DFT results

β-Si3N4(0001) with 6.0 NH2 and 6.0 NH per nm², reaction N-H* + PO(OMe)3 → N-PO(OMe)2* + MeOH (first ligand exchange), 1.50 nm² cell by r2SCAN+rVV10 → saddle-point distance R(H···O) of the bond formed in the reaction 1.57 angstrom, saddle-point distance R(P···N) of the bond formed in the reaction 1.79 angstrom, TS bond length of the scissile N-H bond 1.07 angstrom, TS bond length of the scissile P-O bond 2.19 angstrom, TS imaginary frequency (lower bound) 254 cm-1
bare monoclinic-phase HfO$_2$($\bar{1}$11), reaction H2O → OH* + H* (dissociative adsorption), slab area 1.31 nm² per cell by r2SCAN+rVV10 → saddle-point distance R(H···O) of the bond formed in the reaction 1.26 angstrom, saddle-point distance R(O···Hf) of the bond formed in the reaction 2.18 angstrom, TS bond length of the scissile H-O bond 1.21 angstrom, TS imaginary frequency (lower bound) 691 cm-1